DFT results

compound	space group	system	method	remark	γ_surf [J/m²]
Y3Rh2In	P4/mmm	(110) surface, 9.5 Å film	DFT (r2SCAN)	-	1.14
Ag7Cu	Cmmm, No. 65	(1 0 0) face, 7.8 Å slab	DFT (r2SCAN)	-	1.08
OV	P4/nmm, No. 129	(0 0 1) face, 4.5 Å slab	LDA+SOC	doubtful: it includes the strain energy of another functional's geometry	2.16
CuAl8	I4/mmm	(110) surface, 11.9 Å film	EAM (force field)	-	0.97
Ta2Ni2GeSi	Pmc21	(010) surface, 14.1 Å film	DFT (r2SCAN)	-	2.56
CaScSe2	P4/nmm, No. 129	(1 0 0) face, 6.0 Å slab	DFT (PBEsol)	-	0.91
InZnZr2	Pmmm, No. 47	(1 1 0) face, 5.0 Å slab	WC	-	1.71
TiV5	C2/m	(110) surface, 14.5 Å film	r2SCAN+rVV10	doubtful: it includes the strain energy of another functional's geometry	2.83
Au5In4Ni	C2/m, No. 12	(1 1 0) face, 11.8 Å slab	MACE-MPA-0 (machine-learned potential)	-	0.59
W2Mo	Cmcm	(001) surface, 8.9 Å film	DFT-LDA	doubtful: it includes the strain energy of another functional's geometry	3.71
AuCdKS2	P2/c, No. 13	(0 1 0) face, 5.3 Å slab	SCAN+rVV10	doubtful: it includes the strain energy of another functional's geometry	0.61
Bi2O6Zn	P-31m, No. 162	(10-11) face, 9.7 Å slab	DFT (PBEsol)	-	0.62
B1 PuSb	-	(0 0 1) face, 12.3 Å slab	MACE-MPA-0 (machine-learned potential)	-	0.61
hcp Ru	-	(10-11) face, 4.1 Å slab	HSEsol	doubtful: it includes the strain energy of another functional's geometry	3.34
GaGe2Sb	I-42d	(110) surface, 6.3 Å film	PET-OMat-S (machine-learned potential)	-	0.55
Ir2Ti3Zn3	P-62m, No. 189	(10-10) face, 12.0 Å slab	DFT (r2SCAN)	-	2.32
AsGa3In2P4	Cm, No. 8	(0 1 0) face, 8.0 Å slab	DFT (PBEsol)	-	0.70
Au3BaSi	I4mm, No. 107	(1 0 0) face, 4.7 Å slab	r2SCAN+SOC	doubtful: it includes the strain energy of another functional's geometry	0.73
As2Pd8Pt	C2/m, No. 12	(1 1 0) face, 3.8 Å slab	MACE-MPA-0 (machine-learned potential)	-	1.18
Fe3Ge	Fm-3m, No. 225	(1 1 0) face, 4.0 Å slab	PET-OMat-S (machine-learned potential)	-	1.67
Cu6NiPt5	Immm, No. 71	(0 0 1) face, 5.7 Å slab	PET-OMat-S (machine-learned potential)	-	1.74
La2PdPt3Sn2	P3m1, No. 156	(11-20) face, 6.9 Å slab	MACE-MPA-0 (machine-learned potential)	-	0.97
AuCu2Zn	Pmmm, No. 47	(1 1 0) face, 8.7 Å slab	r2SCAN+SOC	doubtful: it includes the strain energy of another functional's geometry	1.15
L12 Ir3Nb	-	(3 1 1) face, 7.0 Å slab	DFT (PBEsol)	-	3.61
AuLaS2	C2/m, No. 12	(0 1 0) face, 6.9 Å slab	DFT (PBEsol)	-	0.54
VCo3Ni3	P63/m	(0001) surface, 10.0 Å film	SevenNet-l3i5 (machine-learned potential)	-	2.05
TiW6	R-3, No. 148	(11-20) face, 17.6 Å slab	DFT (PBEsol)	-	3.80
CaGeO6Se	P312, No. 149	(11-20) face, 4.9 Å slab	DFT (PBEsol)	-	0.83
BaSn2Te3	P-1, No. 2	(0 1 0) face, 7.0 Å slab	hybrid DFT (HSE06)	doubtful: it includes the strain energy of another functional's geometry	0.38
IrO4Ru	I4_1md, No. 109	(1 1 0) face, 8.9 Å slab	DFT-LDA	doubtful: it includes the strain energy of another functional's geometry	2.55
Cu2Mg3PdY3	P-62m, No. 189	(10-10) face, 12.8 Å slab	DFT (PBEsol)	-	1.25
VPd3	P63/mmc	(0001) surface, 6.6 Å film	hybrid DFT (HSE06)	doubtful: it includes the strain energy of another functional's geometry	1.24